Calculated properties

GGA-PBEsol run on MnGe3S2Te2 (R-3m) finished: atomic volume = 22 Å³ per atom